DFT results

1. t-ZrO<sub>2</sub>:Mg (P42/nmc) with 3.12% Mg on the cation sublattice and 1.56% charge-compensating V_O on the O sublattice, clamped to the polar phase's (111) plane at -2% biaxial strain, in its own lowest orientation, one quasi-random Zr31MgO63 cell: r2SCAN+rVV10 mean Born effective charge of Mg 2.33 e, mean Born effective charge of Zr 5.40 e, mean Born effective charge of O -2.69 e